First-principles data

## thermal ALD of NiSi on Ni/Si-terminated NiSi(111) from Ni(CH2CHCH2)2, then Si2Cl6, then H2, doses: 10 Pa for 2 s then 100 Pa for 10 s then 100 Pa for 10 s, with 5 s purges
a mean-field microkinetic model on rev-vdW-DF2 (worse than guessing on published processes) results
remark: this model missed its lab check; growth from the precursor alone may be false; the model has no sink for the precursor's carbon, so any that stays limits growth; self-limited growth, off the film's composition, with solid C favoured
net Ni growth per cycle at 300 °C: 1.1 atoms/nm²
net Si growth per cycle at 300 °C: 0.00 atoms/nm²